When Ga2AsP(112) (P-4m2) [zincblende (110)] grown on BaSrTi2O6(100) (I4mm) [perovskite (110)] is calculated with r2SCAN+rVV10, the work of separation is 1.17 J/m², the shortest film–substrate distance is 1.96 Å and the interface dipole Δ is 1.58 eV.

We ran r2SCAN+rVV10 on Y5Ge3(0001) (P63/mcm) grown on Ge2Sb2Te5(0001) (P-3m1) (remark: this method failed a lab check: work of separation) and found that its work of separation is 2.37 J/m².